## tetragonal aluminium niobate in P-4m2, tetragonal
GW (G0W0@PBE) results
calculated electronic band gap: 3.57 eV